CaAl2O4-II by HSE06 hybrid DFT => computed band-gap energy 6.27 eV
CdMoTeO6 in P-42_1m, no. 113 by r2SCAN+D4 => formation energy -1.68 eV per atom
B2 RhGa in Pm-3m, no. 221 by r2SCAN meta-GGA => density 10.59 g/cc, formation energy with respect to competing phases -59 meV atom⁻¹, cohesive energy (E_coh) 4.87 eV per atom, DOS at the Fermi level 0.30 per eV per atom
Ba3Sc2O6 in I4/mmm, no. 139 by r2SCAN+rVV10 => conduction-band effective mass 1.10 mₑ
NiRh2S4 in Fd-3m, (100) surface by r2SCAN meta-GGA => surface formation energy 0.79 J m⁻²
Rb3LaSb2O6 in P-3m1, (0001) surface by r2SCAN meta-GGA => E_vac − E_VBM 3.74 eV
Ni3Ir2 in C2/m, no. 12 by r2SCAN meta-GGA => shear modulus μ 128 GPa, elastic modulus 334 GPa
Ti5Cu3 in P4/mmm by r2SCAN+rVV10, with faces that a learned potential relaxed and DFT didn't => 5 nm particle formation energy from slabs optimized with a machine learning potential rather than DFT 0.161 eV per atom